We ran DFT (r2SCAN) on Ti4W2AlSn (R-3m) and found that its DOS near EF (about ±0.2 eV) is 0.444 states/eV per atom.

When MoReS3Se (#156) is calculated with PBE+D3(BJ), the total magnetic moment per atom is 0.03 μB per atom.

When B2NAs (#160) is calculated with GFN1-xTB (tight binding) (remark: doubtful: so small a gap may close between the k-points), the calculated VBM–CBM gap is 0.07 eV.

We ran SevenNet-l3i5 (machine-learned potential) on GeSiO4 (Cmmm) and found that its cell volume per atom is 8.8 Å³ per atom.

When PbCdSTe (#25) is calculated with DFT (PBEsol) (remark: doubtful), the DOS near EF (about ±0.2 eV) is 0.212 states/eV per atom.

We ran DFT (r2SCAN) on cubic CsO4Cl (#216) (+1% uniaxial strain along [110]) (remark: doubtful) and found that its reciprocal of the direction-averaged inverse hole effective mass is 3.688 m0.

When 2H-tungsten disulfide (#194) is calculated with DFT (LDA), the Voigt–Reuss–Hill shear modulus is 56.28 GPa, the polycrystalline Young's modulus (Hill) is 134.6 GPa, the elastic constant C11 is 267.3 GPa, the elastic constant C12 is 58.17 GPa and the elastic constant C13 is 15.82 GPa. As measured, WS2 (P63/mmc) has a Young's modulus of 302.4 GPa (monolayer).

We ran SevenNet-l3i5 (machine-learned potential) on AlB5P6 (Cm) and found that its lowest ω_opt(Γ) (< 0 if imaginary) is 177.4 cm⁻¹.

When Li4NbO4 (#87) (-1.5% uniaxial strain along [100]) is calculated with DFT (PBEsol), the energy difference ΔE with respect to the unstrained lattice is 0.648 meV atom⁻¹ and the σ_uniaxial (tensile > 0) is -1.127 GPa.

We ran DFT (PBEsol) on TiNbSi4 (#38) (on the lattice of TiVSi4) and found that its DOS near EF (about ±0.2 eV) is 0.370 states/eV per atom.

When Ba2ZrTiO6 (#225) (at 5 GPa) is calculated with PET-MAD-S 1.6 (machine-learned potential), the cell volume per atom is 13.3 Å³ per atom.

When NbMo2 (#164) is calculated with DFT (r2SCAN), the DOS near EF (about ±0.2 eV) is 0.517 states/eV per atom.

We ran DFT (PBE) on In2Ga3AlP6 (#8) and found that its cell volume per atom is 22.6 Å³ per atom.

We ran DFT (r2SCAN) on NaLaScNbO6 (#12) (+2% uniaxial strain along [100]) and found that its lattice parameter along the a axis is 8.090 Å, its b is 7.993 Å, its unit-cell edge length c is 7.989 Å, its ρ is 5.088 g/cm³, its mean nearest-neighbour distance is 2.092 Å and its shortest Sc nearest-neighbour distance is 2.071 Å.

When WMoO6 (#11) (P21/m order with 33% unlike pairs) is calculated with PET-OMAD-S (machine-learned potential) (remark: doubtful: it includes the strain energy of another functional's geometry), the E_rel (reference: P21/m ordering, 0% unlike pairs) is -0.568 meV atom⁻¹.

When MnFe (#123) (-4.5% biaxial strain in the (100) plane) is calculated with DFT (r2SCAN) (remark: doubtful), the DOS near EF (about ±0.2 eV) is 1.369 states/eV per atom and the average Fermi velocity is 3.529 10⁵ m/s.

We ran PET-MAD-S 1.6 (machine-learned potential) on Cu3Ni3In2Sb2 (#25) (-3.6% biaxial strain in the (001) plane, other dimensions held) and found that its energy difference ΔE with respect to the unstrained lattice is 35.27 meV atom⁻¹ and its ⟨σ∥⟩ (tension positive) is -10.68 GPa.

We ran HSE06@PBE on Li6SbBi (#166) (+1% biaxial strain in the (0001) plane, other dimensions held) and found that its calculated VBM–CBM gap is 0.94 eV.

When LaTiSi (I41md) is calculated with DFT (LDA), the ρ is 5.275 g/cm³, the mean nearest-neighbour distance is 2.724 Å, the lattice parameter along the a axis is 4.202 Å, the unit-cell edge length c is 15.32 Å and the ⟨dNN⟩ (Ti site, 3-fold coordination) is 2.491 Å.

We ran PW91 on rutile (titanium dioxide) (at 6 GPa) and found that its calculated VBM–CBM gap is 1.85 eV. Experiment gives TiO2 (rutile, P42/mnm) at ambient pressure a band gap of 3.0 eV.

When Ag2Bi2S3Te3 (#8) is calculated with DFT (PBE), the DOS near EF (about ±0.2 eV) is 0.269 states/eV per atom.

When MnCoPtNi (#47) is calculated with DFT (r2SCAN), the total magnetic moment per atom is 1.70 μB per atom.

When Cs2TaNbO6 (#25) is calculated with DFT (PBE), the cell volume per atom is 18.6 Å³ per atom.

When Ge2SiN4 (#122) (+2% biaxial strain in the (001) plane, other dimensions held) is calculated with DFT (PBEsol), the energy difference ΔE with respect to the unstrained lattice is 12.20 meV atom⁻¹ and the ⟨σ∥⟩ (tension positive) is 8.955 GPa.

We ran DFT (r2SCAN) on CsCl-type nickel monoaluminide and found that its DOS near EF (about ±0.2 eV) is 0.400 states/eV per atom and its average Fermi velocity is 7.553 10⁵ m/s.

When Fe2Co7Pt (P3m1) is calculated with EAM (force field), the elastic constant C44 is 56.92 GPa, the isotropic Poisson ratio (VRH) is 0.364, the longitudinal acoustic velocity (polycrystalline average) is 4.851 km s⁻¹, the S-wave velocity of the polycrystalline material is 2.241 km s⁻¹ and the Debye temperature (elastic) is 332.5 K.

When Zr3TiN4 (#47) (+1.6% biaxial strain in the (010) plane, other dimensions held) is calculated with DFT (PBE), the DOS near EF (about ±0.2 eV) is 0.394 states/eV per atom, the energy difference ΔE with respect to the unstrained lattice is 10.54 meV atom⁻¹ and the ⟨σ∥⟩ (tension positive) is 8.942 GPa.

We ran DFT (r2SCAN) on CsGeVO4 (#62) and found that its largest atomic spin magnetic moment is 1.810 Bohr magnetons.

We ran DFT (PBEsol) on GdB3C3 (R3m) and found that its ρ is 5.485 g/cm³, its mean nearest-neighbour distance is 1.665 Å, its lattice parameter along the a axis is 7.396 Å, its unit-cell edge length c is 4.327 Å and its ⟨dNN⟩ (Gd site, 6-fold coordination) is 2.504 Å.

We ran DFT (PBE) on MoAg (Cmmm) (-2.4% uniaxial strain along [100]) (remark: without LO-TO splitting) and found that its highest optical phonon frequency at Γ is 194 cm⁻¹.

When Ag2ScAlO4 (#164) is calculated with revPBE (remark: without LO-TO splitting), the highest optical phonon frequency at Γ is 677 cm⁻¹.

When yttrium arsenide (#225) (on the lattice of LaAs) is calculated with MACE-MPA-0 (machine-learned potential) (remark: without LO-TO splitting), the highest optical phonon frequency at Γ is 87 cm⁻¹.